{"compound": "Mn_n cluster (n = 2) on silylated α-cristobalite SiO2(101) (OSiMe3 coverage 2.4 nm⁻², OH coverage 2.4 nm⁻²)", "system": "minimum-energy configuration found, non-reacted with the surface", "method": "PBEsol", "remark": "the same calculation in r2SCAN+rVV10 missed its lab check; may include a change of the surface itself; an atom lies within the surface; rests on an intact structure that is metastable against reacting with the surface", "binding energy per atom against free atoms (positive if bound) [eV]": 0.74}
{"compound": "5-atom Mn cluster on clean Si(100), p(2×2) asymmetric-dimer reconstruction", "system": "minimum-energy configuration found, non-reacted with the surface", "method": "PBEsol", "remark": "the same calculation in r2SCAN+rVV10 missed its lab check; an atom lies within the surface; the flat form isn't level", "binding energy per atom against free atoms (positive if bound) [eV]": 3.67}